Heusler MnCo₂Si (Fm3̄m), Ge substitutional on Mn (Ge_{Mn}), 1 out of 8 / HSE06 / density of states within about 0.4 eV of the Fermi level: 0.264 states/eV per atom / spin polarisation near the Fermi level: 21.70 % / net spin moment of the cell: 37.93 μB / largest spin moment on one atom: 3.526 μB
C40 TaSi2 (P6422) / PBEsol / formation energy: -0.58 eV per atom; vs experiment: formation enthalpy = -119.2 kJ/mol, or -0.4118 eV/atom (298 K)
Pt7Cu (Fm-3m), Pb substituting for Cu, 1 in 4 / HSE06 (remark: doubtful) / substitution energy: 0.08 eV
BaBiBO4 (C2/m), (001) surface, 12.8 Å film / r2SCAN+D3(BJ)-ATM / computed smallest direct gap: 4.115 eV
Ta₅Rh₄Pt (P4/mmm) / PBEsol / density of states within about 0.2 eV of the Fermi level: 0.712 states/eV per atom / shear modulus (Hill average): 102.7 GPa / Young's modulus (Hill average): 272.5 GPa / elastic constant C11: 445.0 GPa / elastic constant C12: 136.9 GPa / elastic constant C13: 191.2 GPa
V₃Cr (C2/m) / PET-OMat-S (machine-learned potential) / bulk modulus: 187 GPa
α′-Ag3In (Pm-3m) / WC / density of states within about 0.2 eV of the Fermi level: 0.295 states/eV per atom / mean Fermi velocity: 12.57 10⁵ m/s
Au₄InBiSb₂ (I4/mmm), As substitutional on Bi (As_{Bi}), 1 out of 4 / r2SCAN / substitution energy: 0.23 eV
Y₃SbO₇ (Cmcm), Ge substitutional on Sb (Ge_{Sb}), 1 out of 4 / MACE-MPA-0 (machine-learned potential) / substitution energy: 0.12 eV
Ir2Co4Pt (Imm2), (100) surface, 3.9 Å film / PET-OMat-S (machine-learned potential) / surface energy: 2.44 J/m²
AgOF(010) slab (C2/m), 9.6-Å-thick slab / HISS (remark: doubtful: it includes the strain energy of another functional's geometry) / surface energy: 0.28 J/m²
SmCo₂Ge₂(101) slab (I4/mmm), 3.7-Å-thick slab / PBEsol / surface energy: 1.76 J/m²